Calculated properties

An O atom (bonded to 2 Ga and 1 Zn; 2.92 Å from the defect) at an O vacancy with one H 3.5 Å away (charge -1; as H on metal; the missing O was bonded to 2 Ga and 1 Zn; the metals nearest to the vacant site are Ga at 1.3 Å, Ga at 1.8 Å, Zn at 2.1 Å, Ga at 3.2 Å and Ga at 3.5 Å) in amorphous GaZnO_x (Ga/Zn = 2/1) was studied in LAK on r²SCAN geometries (remark: such values missed their lab check; a learned potential made the glass; metals trap two of the electrons), where its ¹⁷O QCC (C_Q) equals 4.71 MHz.
Within r²SCAN on HSE06 geometries, a complex of Au on a lattice site and a vanadium interstitial defect in diamond cubic Si (charge -1, spin 3/2, about C3v symmetry, nucleus: Si with 4 Si at 2.34 to 2.36 Å, 5.97 Å from the atom with the most spin, mean of 3 alike) (remark: sensitive to the k-mesh; the isotropic part lacks core polarization) is found to have an isotropic ²⁹Si hyperfine parameter A_iso of -5.75 MHz and a b(²⁹Si) (A∥ = a + 2b) of -0.45 MHz.
The (Zr_Si + F_i) complex in alpha-quartz SiO2 (charge 0, spin 1/2, about C1 symmetry, nucleus: O with 1 Si at 1.67 Å and 1 Zr at 2.16 Å, with the most spin) was studied in r²SCAN on HSE06 geometries, where its oxygen-17 quadrupole coupling constant (QCC) equals -10.4 MHz and its N↑ − N↓ in the atom's Voronoi cell equals 0.704 electrons.
Within r²SCAN ΔSCF on r²SCAN+rVV10 geometries, a C atom (bonded to O and Cr; one of 5 alike) of intact adsorbed Cr(CO)6 on OH-terminated m-HfO2(-111) (terminal OH: 2.3 nm⁻², bridging OH: 2.3 nm⁻²) (coverage 0.76 per nm²) (remark: not checked against measurements; a bond of the surface opens) is found to have an initial-state term of the C 1s core-level binding-energy shift relative to C with O and Cr neighbours in gaseous Cr(CO)6 of -0.34 eV.
The (Sr_La + V_O) complex in A-La2O3 (in its lowest form at each charge) was studied in DD-r²SCAN (remark: not checked against measurements), where its minimum principal component of the elastic dipole tensor, charge state -1, Fermi level at the valence band maximum (positive for expansion) equals 5.8 eV, its middle eigenvalue of the elastic dipole tensor, charge state -1, EF at the valence band maximum (positive for lattice expansion) equals 8.4 eV and its maximum eigenvalue of the elastic dipole tensor Pij for q = -1 and EF = E_VBM (positive = expansive) equals 9.1 eV.
An O atom (bonded to 3 In; 3.24 Å from the defect) at an O vacancy holding one H (charge +1; as H on metal; the missing O was bonded to 3 In and 1 Ga; nearest metals In at 2.1 Å, In at 2.1 Å, Ga at 2.4 Å, In at 2.6 Å and In at 3.6 Å) in amorphous InGaO_x (In/Ga = 3/1) was studied in DFT (r2SCAN) (remark: such values missed their lab check; a learned potential made the glass), where its ¹⁷O QCC (C_Q) equals 4.97 MHz and its asymmetry parameter η of the electric field gradient tensor equals 0.79.
A Mo_C center in cubic diamond (C) (charge 0, spin 1, about Td symmetry, nucleus: C with 4 C at 1.52 to 1.55 Å, 3.93 Å from the atom with the most spin, mean of 12 alike) was studied in DD-PBE0 on HSE06 geometries, where its carbon-13 contact hyperfine coupling equals 1.35 MHz, its ¹³C anisotropic hyperfine parameter b (A∥ = a + 2b) equals 0.43 MHz and its N↑ − N↓ in the atom's Voronoi cell equals 0.003 electrons.
Within r²SCAN+rVV10, a 6-atom Rh cluster on bare monoclinic WO3(001) (lowest form found, unreacted with the surface) (remark: this method missed its lab check) is found to have a −E_form per atom of the adsorbed cluster, relative to isolated adatoms (positive = stable) of 0.49 eV, a formation energy per atom relative to the bulk metal of 1.81 eV, an Eb = (E_slab + n E_atom − E_cluster/slab)/n of 3.98 eV, an E_4 + E_2 − EN (adsorbed clusters, N the total number of atoms) of 2.59 eV and an E_3 + E_3 − EN (adsorbed clusters, N the total number of atoms) of 3.14 eV.
Within HISS, a Ga dangling bond (backed by three N) near the interface of Al2SiO5 on GaN(0001) (0.9 Å into the GaN from interface 1, the Ga face, (0001), of GaN against Al2SiO5, total charge 0, reaction: among the atoms of Ga• + H2, a step that breaks H-H and forms Ga-H) (remark: one path at one site in one model; a more direct path may be much lower; not checked against measurements) is found to have an energy of the transition state with respect to the neutral dangling bond plus free H2 of 1.65 eV.
Within HSE06 ΔSCF on r²SCAN+rVV10 geometries, an O atom (in C4H10AlO4; bonded to C and O; accepting an H bond from O) of the adsorbed product of the step O-AlMe(OiPr)* + O3 → O-Al(OiPr)(OOOMe)* (earlier: AlMe2(OiPr) monomer binds at O-H and loses Me as CH4) on hydroxylated α-Al2O3(0001), with 15.3 bridging OH per nm² (coverage 0.73 per nm²) (remark: not checked against measurements; the product may have lower forms; less sure, as electrons probably drifted into a level that the hole pulls down) is found to have a ΔBE(O 1s) vs. O bonded to O in O3(g) of -3.98 eV.
the aqueous cleavage of the Si-O bond of Si((CH2)3NH2)(OH)2-OSiH3 (a cluster model of a low-k film or a silane's monolayer) by acid hydrolysis with H3O⁺ (3 further explicit waters, etchant at 1 mol/L, associative path) was studied in ωB97M-V/C-PCM//B3LYP-D4 (remark: this method missed its lab check; in ωB97M-V/SMD it lies below a neighboring minimum, so is no barrier from that side), where its ΔG‡(TS2, H transfer) measured from the separated reactants at 25 °C equals 52.2 kJ mol⁻¹ and its Gibbs free energy change from the isolated reactants to the third transition state (coupled Si-O cleavage and H transfer) at 25 °C equals 47.6 kJ mol⁻¹.
Within r²SCAN+rVV10//rev-vdW-DF2, atomic H adsorbed on Mo(110) precovered with 1.7 PhMe per nm² (1.75 nm² cell) (remark: the same calculation in rev-vdW-DF2 missed its lab check on clean surfaces; the search may have missed a lower arrangement of the layer; the clean surface's cell may differ in width) is found to have a coverage-induced change in adsorption energy from the clean surface (positive if weaker) of 0.00 eV.
An In atom (bonded to 5 O at 2.06 to 2.22 Å) in amorphous InGaO_x (In/Ga = 2/1) (defect-free, quenched sample 5) was studied in r²SCAN with semicore states (remark: such values missed their lab check, which had only other elements; a learned potential made the glass), where its indium-115 quadrupolar coupling C_Q equals 173 MHz.
An Y_Si center in zinc-blende SiGe (an ordered alloy, charge 0, spin 1/2, about Cs symmetry, nucleus: Y with 4 Ge at 2.73 to 2.82 Å and 1 Si at 3.33 Å, part of the defect, 2.82 Å from the atom with the most spin) was studied in hybrid DFT (HSE06) (remark: sensitive to the k-mesh; rough, as it's sensitive to the k-mesh; the isotropic part lacks core polarization), where its smallest-magnitude principal value of the ⁸⁹Y hyperfine tensor equals 1.44 MHz, its intermediate-magnitude principal component of A(⁸⁹Y) equals 2.78 MHz and its largest-magnitude principal value of the ⁸⁹Y hyperfine tensor equals -16.3 MHz.
The (In_Ge + V_Ge) complex in diamond-cubic Ge in No. 227 (at the measured lattice, charge -2, spin 1/2, about C2h symmetry, nucleus: Ge with 4 Ge at 2.44 to 2.45 Å, 4.13 Å from the atom with the most spin, mean of 4 alike, the lower in isotropic coupling's size of 2 such) was studied in hybrid DFT (HSE06) (remark: probably depends on the cell's size; sensitive to the k-mesh), where its N↑ − N↓ in the atom's Voronoi cell equals 0.020 electrons, its atomic s spin population ρs (PAW sphere) equals 0.001 electrons, its spin-up minus spin-down p occupation in the atom's PAW sphere equals 0.012 electrons and its d-orbital spin population in the atom's PAW sphere equals 0.001 electrons.
the reactant complex of the gas-phase insertion MoHCp(CO)3 + SiCl2 → Mo(SiHCl2)Cp(CO)3 (singlet) was studied in ωB97M-V//ωB97X-D3(BJ) (remark: not checked against measurements), where its enthalpy minus the summed enthalpies of the isolated reactants, all at 298 K equals -36.6 kJ mol⁻¹.
Within HISS, interstitial H near the interface of Al2O3 on Ge(001) (0.3 Å into the Ge from interface 2, the lower (001) face of Ge against Al2O3, bonded to 1 O at charge +1, bonded to 1 O at charge -1, Fermi level at the VBM of Ge, against H2 molecules) (remark: one site in one model; the H stays a proton, with its electrons on the stack's own atoms; its depth differs with its charge; not checked against measurements) is found to have an E_form(q = -1) of 0.39 eV.
The (Ga_Hf + W_Hf) complex in HfZrO4 in No. 7 (polar orthorhombic phase, Hf and Zr in alternate (001) planes, charge 0, spin 1/2, about C1 symmetry, nucleus: O with 1 W at 1.94 Å, 1 Hf at 2.22 Å and 1 Zr at 2.22 Å, 1.94 Å from the atom with the most spin) was studied in DD-PBE0 on HSE06 geometries, where its ¹⁷O hyperfine coupling (Axx + Ayy + Azz)/3 equals 0.37 MHz, its anisotropic ¹⁷O hyperfine coupling constant b (A∥ = a + 2b) equals -9.02 MHz, its oxygen-17 quadrupole coupling constant (QCC) equals 3.74 MHz and its N↑ − N↓ in the atom's Voronoi cell equals 0.062 electrons.
Within RPBE on r²SCAN geometries, Ag diffusion by exchange with a vacancy in Pd2Si in No. 189 (on Pd's site, paired with a vacancy of Pd) (remark: not checked against measurements) is found to have an impurity–vacancy binding energy (positive if attractive) of 0.01 eV.
Within HSE06 (relaxed in HSE06), (O2)_i in low-density a-InGaZnO4 (ρ = 4.75 g cm⁻³) (mean over sites beside voids) (remark: a learned potential made the glass; not checked against measurements, and a related check on crystals missed) is found to have a transition level ε(-/2-) measured down from the CBM of 0.03 eV.
an intermediate of the gas-phase ligand exchange Al(CH3)2Cl + Al(N(CH3)2)3 → Al(N(CH3)2)(CH3)Cl + Al(N(CH3)2)2(CH3) (singlet, with both the old and the new bonds) was studied in r²SCAN-D4//ωB97X-D3(BJ) (remark: not checked against measurements), where its enthalpy minus the summed enthalpies of the isolated reactants, all at 298 K equals -149.9 kJ mol⁻¹.
Within DFT (r2SCAN), the (Sc_Si + O_i) complex in 4H-SiC (4H polytype, charge -1, on the Si site with 4 C at 1.88 to 1.89 Å and the C site with 4 Si at 1.89 Å, atom: O with 1 C at 1.41 Å, 1 Si at 1.61 Å and 1 Sc at 2.00 Å, part of the defect) is found to have a ground-state Bader charge of O of -1.43 e.
Within r²SCAN+rVV10, polar orthorhombic (Pca21) Hf0.5Zr0.5O2 with Sr on 6.25% of the cation sites and W on 6.25% of the cation sites (stress-free, one quasi-random Hf14Zr14Sr2W2O64 cell) is found to have a crystallographic density of 8.151 g/cm³ and an effective phonon frequency of the polar modes of 287 cm-1.
Within RPBE//rev-vdW-DF2, the reaction Co(acac)3* → Co(CH3C(O)CHC(CH2)O)(acac)2* + H* on Co/Si-terminated CoSi(100) precovered with 14.1 Si per nm² (1.56 nm² cell, acac: acetylacetonate) (remark: the surface itself rearranges) is found to have a TS energy vs. gas-phase reactant of 2.59 eV and a TS energy shift, covered minus clean surface, gas-referenced of 0.79 eV.